DFT results

A slab cut parallel to the (001) plane of ZrAgAl (about 11 Å thick (on the ordered crystal's own axes), with Hg for the outermost Ag) was studied in GGA-PBEsol, where its workfunction equals 4.3 eV. An As_{Ge} center in tetragonal SrRh2SiGe (I4mm) (1 in 5) was studied in HSE, where its density of states within about 0.4 eV of the Fermi energy equals 0.248 states/eV per atom. Within GGA-PBEsol, a neutral Ni-on-Zn antisite in Fe2NiZnN (P4/mmm) (30-atom cell) is found to have a density of states within about 0.4 eV of the Fermi energy of 0.828 states/eV per atom, a spin polarization P close to the Fermi level of -29.88 %, a net magnetic moment of the simulation cell (spin only) of 24.17 μB and a highest spin magnetic moment among all atomic sites of 1.819 μB. Within GGA-PBEsol, tetragonal Mg2CdZn2S5 (I-4m2) is found to have an elastic modulus C13 of 56.87 GPa, an elastic modulus C33 of 86.13 GPa, an elastic modulus C44 of 30.27 GPa, a Poisson's ratio from the Hill-averaged bulk and shear moduli of 0.346, an isotropic aggregate V_P of 5.250 km s⁻¹ and a S-wave velocity of the polycrystalline material of 2.545 km s⁻¹. Within HLE17, Zr6AgIn (Pm-3) is found to have a density of states within about 0.4 eV of the Fermi energy of 1.101 states/eV per atom. A Sc_{Sn} center in orthorhombic Sr2SnO4 (strontium orthostannate) (Cmce) (25% Sc) was studied in LDA, where its net magnetic moment of the simulation cell (spin only) equals 0.998 μB and its highest spin magnetic moment among all atomic sites equals 0.169 μB. A neutral V_{Bi} center in tetragonal BaMg2Bi2 (I4/mmm) (45-atom cell, from the pure elements) was studied in PBEsol+D3(BJ) (remark: doubtful: it includes the strain energy of another functional's geometry), where its energy of formation equals 2.7 eV. cubic YFeF6 (001) (Fm-3m) (4.1 Å film) was studied in GGA-PBEsol, where its ionization potential equals 6.0 eV. Vanadium replacing In in chalcopyrite silver indium sulfide (I-42d) (1 in 10) was studied in PBEsol+DMFT, where its long-time d-shell moment in the paramagnet (maximum over sites) equals 2.043 μB and its maximum instantaneous local moment of a d shell equals 2.364 μB. A two-dimensional crystal of monoclinic SnPt3S8 (P2/m) (2 layers) was studied in HLE17, where its computed minimum direct energy gap equals 1.669 eV. Within r²SCAN, a neutral Fe-on-Yb antisite in C15 YbFe2 (Fd-3m) (24-atom cell, Yb-rich) (remark: doubtful: it includes the strain energy of another functional's geometry) is found to have an energy of formation of -0.8 eV. tetragonal ZrW4Mo5 (P4/mmm) was studied in PET-MAD-S 1.6 (machine-learned potential), where its G_VRH equals 88.77 GPa, its Young's modulus (Voigt–Reuss–Hill average) equals 231.1 GPa, its elastic modulus C11 equals 348.9 GPa, its elastic modulus C12 equals 132.9 GPa, its elastic modulus C13 equals 116.2 GPa and its elastic modulus C33 equals 324.3 GPa. MnCr3Pt12 (Im-3m) was studied in PBEsol+DMFT, where its long-time d-shell moment in the paramagnet (maximum over sites) equals 3.906 μB and its maximum instantaneous local moment of a d shell equals 4.019 μB. Within r²SCAN, rhombohedral BaSrNCl (R3m) is found to have a computed largest eigenvalue gap in the neighborhood of the Fermi level of 1.822 eV and a computed energy of the lowest unoccupied state relative to the highest occupied state of 1.822 eV. Within HSE, trigonal Ti2NbAl3 (P-3m1) is found to have a computed electronic band gap of 0.0 eV. tetragonal HfTiNb2Ge2 (I4mm) was studied in GGA-PBEsol, where its atomic volume equals 17 Å³/atom. Within r²SCAN, orthorhombic BaSr2Pd (Cmcm) is found to have a density of states within about 0.2 eV of the Fermi energy of 0.576 states/eV per atom. Within LDA, orthorhombic HfPtSi2 (010) (Pmn21) (17.1 Å film) (remark: doubtful) is found to have a density of states within about 0.2 eV of the Fermi energy of 0.412 states/eV per atom. hexagonal RbY2TlS4 (11-20) (P-6m2) (4.0 Å film) was studied in GGA-PBEsol, where its computed minimum direct energy gap equals 2.710 eV. Within vdW-DF-C09, orthorhombic Mg3LaY2Ir3 (010) (Amm2) (6.3 Å film) is found to have a workfunction of 2.6 eV. cubic CaAgRhH6 (F-43m) was studied in HSE, where its computed largest eigenvalue gap in the neighborhood of the Fermi level equals 3.406 eV and its computed energy of the lowest unoccupied state relative to the highest occupied state equals 3.406 eV. Within r²SCAN, the (10-11) surface of SrLa2 (P-3m1) (12.4 Å film) is found to have a workfunction of 2.7 eV. A Br_{Cl} center (site 2 of 2) in rhombohedral RbYIn2Cl6 (R3) (1 in 24) was studied in GGA-PBEsol, where its substitutional energy equals 0.4 eV. Within GGA-PBEsol, the (010) surface of Cd3Zn2Se2Te3 (Imm2) (8.7 Å film) is found to have an electron affinity χ of 4.0 eV. Pt substituting for Pd in PdNi3GeSi3 (R3) (1 in 4) was studied in GGA-PBEsol, where its density of states within about 0.4 eV of the Fermi energy equals 0.402 states/eV per atom. Within DD-PBE0, a F_{O} center (site 5 of 12) in triclinic RbHSeO4 (rubidium hydrogen selenate) (P1) (8.33% F) (remark: doubtful) is found to have a computed largest eigenvalue gap in the neighborhood of the Fermi level of 4.598 eV. monoclinic Cu4SnSiSe2Te4 (Cm) was studied in WC (remark: doubtful: it includes the strain energy of another functional's geometry), where its formation energy referenced to the Cmc21 phases of Cu2SiSeTe2 and Cu2SnSeTe2 equals 2.564 meV/atom. Within GGA-PBEsol, orthorhombic W3B (010) (Cmcm) (9.2 Å film) is found to have a workfunction of 5.1 eV. Within r²SCAN+rVV10, a neutral V_{Ba} center (site 1 of 2) in trigonal Ba3Ti2MoO9 (P-3m1) (30-atom cell, from the pure elements) is found to have an energy of formation of 5.4 eV. tetragonal Ba2SrCaO4 (P4/mmm) was studied in rigid-ion Morse (force field), where its Debye temperature from elastic wave velocities equals 327.0 K. Within optB88-vdW, a Ge_{Sb} center (site 5 of 5) in rhombohedral In2Al6As3Sb5 (R3m) (1 in 15) is found to have a computed energy of the lowest unoccupied state relative to the highest occupied state of 0.000 eV. Within HSE, tetragonal Ac4Cu4O4SeS3 (I4mm) is found to have an atomic volume of 19 Å³/atom.